DFT results

We ran ωB97M-V//r2SCAN+rVV10 on the etch step (*F)3(*O)2(*OH)HfF → the surface without it + HfF4(g) (HfF4 leaving; once the site has reacted with 4 HF) on unmodified (001) face of monoclinic-phase HfO2 (1.06 nm² cell) (remark: not checked against measurements; the surface is metastable, as it has a lower form) and found that its ΔE_rxn (to separated products) is 3.83 eV and its E_des of the gaseous product is 2.86 eV.
When cyclo[CH2CH2CH2CH2CH](ads) → cyclo[CH2CH2CH2CHCH](ads) + H(ads) over Al-terminated Al3Ti (110) is calculated with RPBE//rev-vdW-DF2 (remark: not checked against measurements), the reaction energy for separately adsorbed reactants and products is 0.41 eV.
When the reaction AlH(hfac)* → Al(hfac)* + H* on Ru(0001) (hfac: hexafluoroacetylacetonate) is calculated with rev-vdW-DF2 (remark: this method puts whole depositions too far uphill), the reaction energy for separately adsorbed reactants and products is -0.27 eV.
We ran optB88-vdW//r2SCAN+rVV10 on the reaction N-H* + Ru(dmpd)2 → N-Ru(dmpd)* + Hdmpd (Ru(dmpd)2 = bis(2,4-dimethylpentadienyl)ruthenium) at a full inhibitor layer of acetic acid (bound by AcOH + NH2* → C2H3O2* + NH3; 4.3 per nm²) on amorphous Si3N4 with 4.3 NH2 and 4.3 NH per 100 Å² of surface (1.16 nm² cell) (remark: not checked against measurements; a spectator ligand has slipped on or left its metal; its edge-sharing tetrahedra may be unusually reactive; one patch of a glass that a learned potential made; the slab has a lower form) and found that its reaction energy from the separated reactants to the adsorbed products is 1.95 eV.
We ran RPBE//rev-vdW-DF2 on the HCl(a) → Cl(a) + H(a) dissociation step on the Si-terminated CoSi2(111) facet (remark: not checked against measurements) and found that its reaction energy for separately adsorbed reactants and products is -0.81 eV.
We ran optB88-vdW//rev-vdW-DF2 on the reaction cyclo[CH2CH2CH2CH2CH2CH]* → cyclo[CH2CH2CH2CH2CHCH]* + H* on Si-terminated hexagonal MoSi2(10-11) (remark: not checked against measurements) and found that its reaction energy for separately adsorbed reactants and products is -0.08 eV.
When the AlH2Cl* → AlHCl* + H* step on the Al-terminated γ-TiAl(110) slab is calculated with optB88-vdW//rev-vdW-DF2 (remark: this method puts whole depositions too far uphill; a bond is so stretched that an adsorbate may be little more than its pieces), the reaction energy for separately adsorbed reactants and products is -0.25 eV.
We ran r2SCAN+rVV10 on the reaction Cl* + H* → HCl(g) (recombinative desorption) at neighbouring atoms of two dimers in one row (Si-Cl and Si-H) on otherwise H-covered Si(001)-2×1, with one Sb atom in the nearest like top site that isn't bonded to the site (no H on Sb, 2.36 nm² cell) (remark: not checked against measurements) and found that its reaction energy with products at infinite separation is 3.17 eV, its pre-desorption reaction energy (to adsorbed products) is 2.99 eV and its product desorption energy is 0.18 eV.
When the reaction CCN* → CN* + C* on Rh(211) is calculated with optB88-vdW//rev-vdW-DF2 (remark: not checked against measurements), the reaction energy for separately adsorbed reactants and products is -0.97 eV.
When AlH(CH3)2Br* dissociation to AlH(CH3)2* + Br* on the Al3Sc(111) surface exposing both Al and Sc is calculated with rev-vdW-DF2 (remark: this method puts whole depositions too far uphill), the reaction energy for separately adsorbed reactants and products is -0.19 eV.
When the reaction N-H* + Ru(EtCp)2 → N-Ru(EtCp)* + EtCpH (Ru(EtCp)2 = bis(ethylcyclopentadienyl)ruthenium) on AlN(0001) fully covered by NH2 and NH3 in a 3:1 ratio, one per top Al site (1.00 nm² cell) is calculated with HSE06-D3(BJ)//r2SCAN+rVV10 (remark: not checked against measurements; the polar slab has an unscreened field), the ΔE_rxn (separated reactants → separated products) is 0.92 eV.
We ran optB88-vdW//r2SCAN+rVV10 on the reaction O-H* + PH2(tBu) → O-PH(tBu)* + H2 (PH2(tBu) = (tert-butyl)phosphine) on methyl-terminated amorphous SiO2 with residual OH (2.8 Si-CH3 and 1.4 OH per nm²), a model of SiOCH (1.45 nm² cell) (remark: not checked against measurements; one patch of a glass that a learned potential made; the slab may have a lower form) and found that its reaction energy from the separated reactants to the adsorbed products is -0.52 eV, its ΔE_rxn (separated reactants → separated products) is -0.43 eV and its by-product desorption energy is 0.09 eV.
When the reaction EtOH → C2H5O* + H* (by C-H scission, on the surface's metal atoms; EtOH = ethanol) on TiN(100) (clean surface) (1.16 nm² cell) is calculated with RPBE//r2SCAN+rVV10 (remark: not checked against measurements), the reaction energy from the separated reactants to the adsorbed products is 0.90 eV.
When the elementary step CCHCHCHCHC* + * → CHCHCHCHC* + C* on Ir(111) is calculated with optB88-vdW//rev-vdW-DF2 (remark: not checked against measurements), the reaction energy for separately adsorbed reactants and products is 0.14 eV.
When the reaction C=C + H2O → C(OH)-CH of one molecule with one C=C bond in hydrogenated amorphous carbon (a-C:H) with 36% H (modelled as C96H54) (at one 1.35 Å bond picked for a low transition state, with the attacked C bonded to 3 C, and the double bond's other C to 3 C at angles of 109° and 115° to the bond) is calculated with r2SCAN+rVV10 (remark: this method missed its lab check on reaction energies; the glass is a bond-switching model), the reaction energy relative to the gas-phase molecule and the pristine glass (negative = exothermic) is 0.11 eV.
When the elementary step CHCC* + * → CCC* + H* on Ni(111) is calculated with rev-vdW-DF2 (remark: not checked against measurements), the reaction energy for separately adsorbed reactants and products is 0.37 eV.
We ran r2SCAN+rVV10//rev-vdW-DF2 on the BC(a) → B(a) + C(a) bond-breaking step on the Mo(110) slab (remark: not checked against measurements) and found that its reaction energy for separately adsorbed reactants and products is 0.38 eV.
We ran rev-vdW-DF2//r2SCAN+rVV10 on the reaction [C2H2N3]* + Mo(CO)6 → [C2H2N3]Mo(CO)5* + CO at a full inhibitor layer of 1,2,4-triazole (bound by triazole + OH* → C2H2N3* + H2O; 2.7 per nm²) on non-crystalline Al2O3 with 7.2 surface OH groups per square nanometer (1.11 nm² cell) (remark: not checked against measurements; one patch of a glass that a learned potential made; the slab has a lower form) and found that its reaction energy from the separated reactants to the adsorbed products is 0.30 eV and its ΔE_rxn (separated reactants → separated products) is 0.48 eV.
When the reaction HfI4 → HfI3* + I* (opening one of the surface's Si-Si bonds) on Si(100) (2×1) reconstructed surface with every dimer atom capped by one H (1.18 nm² cell) is calculated with rev-vdW-DF2//r2SCAN+rVV10 (remark: not checked against measurements), the reaction energy from the separated reactants to the adsorbed products is 1.60 eV.
When the step with initial state CH* and final state C* + H* on Co (0001) is calculated with optB88-vdW//rev-vdW-DF2 (remark: not checked against measurements), the reaction energy for separately adsorbed reactants and products is 0.33 eV.
We ran rev-vdW-DF2 on the reaction HI* → H* + I* on Si-terminated MnP-type RhSi(011) (axes b < a < c) (remark: not checked against measurements) and found that its reaction energy for separately adsorbed reactants and products is -1.26 eV.
We ran RPBE//rev-vdW-DF2 on the reaction CH3N(C)CH2C* → CH3NC* + CH2C* on Al/Co-terminated CoAl(110) (remark: not checked against measurements) and found that its reaction energy for separately adsorbed reactants and products is -0.11 eV.
When H transfer to the surface, AlH2(N(CH3)3)* → AlH(N(CH3)3)* + H*, on Al/Rh-terminated RhAl(110) is calculated with r2SCAN+rVV10//rev-vdW-DF2 (remark: this method puts whole depositions too far uphill), the reaction energy for separately adsorbed reactants and products is -0.23 eV.
We ran r2SCAN+rVV10//rev-vdW-DF2 on the reaction chain-C6* → CCCCC* + C* on Al/Ni-terminated NiAl(110) (chain-C6: a chain of bare carbon atoms) (remark: not checked against measurements) and found that its reaction energy for separately adsorbed reactants and products is -0.16 eV.